First-principles data

* ZnSnBr₆, 2D slab: RPBE+D3 (remark: doubtful: the differences between the cells may be largely numerical noise or rounding) hole effective mass (harmonic mean over directions) 1.699 m0